Calculations on a neutral V$_{Rh}$ center in RhTi$_2$ in I4/mmm (Rh-rich) with r2SCAN meta-GGA yield a unrelaxed formation energy of 3.15 eV and a change of net moment of 0.0 μB. With r2SCAN meta-GGA, we obtain for a neutral V$_{H}$ center in lithium tetrahydridoborate (LiBH$_4$) in Pnma (lattice site 8d, (x, y, z) = (0.21, 0.03, 0.42), μ_H at the H-rich limit) a unrelaxed formation energy of 2.04 eV and a change of net moment of 1 μB. With r2SCAN meta-GGA, we obtain for a neutral V$_{O}$ center in Ag$_4$SO$_4$Te in P2$_1$3 (lattice site 4a (0.28 0.28 0.28), μ_O at the O-rich limit) a unrelaxed formation energy of 2.77 eV and a change of net moment of 0.0 μB. With r2SCAN meta-GGA, we obtain for a neutral V$_{Se}$ center in Pd$_7$Se$_4$ in P2$_1$2$_1$2 (lattice site 2a (0 0 0.67), μ_Se at the Se-rich limit) a unrelaxed formation energy of 2.25 eV and a change of net moment of 0.0 μB. Calculations on a neutral V$_{Lu}$ center in LuGG garnet (Lu-rich) with r2SCAN meta-GGA yield a unrelaxed formation energy of 15.95 eV and a change of net moment of 3 μB. Calculations on a neutral V$_{Y}$ center in AlY$_3$N in Pm-3m (Y-rich) with r2SCAN meta-GGA yield a unrelaxed formation energy of 2.84 eV. With r2SCAN meta-GGA, we obtain for a neutral Vac$_{Ga}$ center in gallium orthovanadate (GaVO$_4$) in C2/m (Ga-rich) a unrelaxed formation energy of 10.88 eV and a change of net moment of 1 μB. With r2SCAN meta-GGA, we obtain for a neutral V$_{S}$ center in Zn$_2$CdS$_3$ in Cc (lattice site 4a (0.14 0.09 0.39), μ_S at the S-rich limit) a unrelaxed formation energy of 4.09 eV and a change of net moment of 0.0 μB. Calculations on a neutral V$_{Bi}$ center in Bi$_3$LaS$_6$ in P2$_1$/m (2e site (0.59, 0.25, 0.15), under Bi-rich conditions) with r²SCAN+rVV10 yield a unrelaxed formation energy of 5.02 eV. Calculations on a neutral V$_{P}$ center in alpha-chromium orthophosphate (at (0.25, 0.57, 0.25), Wyckoff 8g, in the P-rich regime) with r²SCAN+U yield a unrelaxed formation energy of 13.98 eV and a change of net moment of 3 μB. Calculations on a neutral F vacancy in ErSF in P4/nmm (F-rich) with r2SCAN meta-GGA yield a unrelaxed formation energy of 6.76 eV. Calculations on a neutral W vacancy in WCo7 in P-6m2 (W-rich) with r2SCAN meta-GGA yield a unrelaxed formation energy of 1.56 eV and a change of net moment of 6.8 μB.